Computed values

crystal & case & method & remark & segregation energy from its most stable site in bulk W (negative if bound) (most stable site) [eV] \\
\hline
B at the Σ5 (310)[001] symmetric tilt grain boundary in bcc W & 1.26 solute atoms per nm² & r²SCAN & this method missed its lab check & -4.27 \\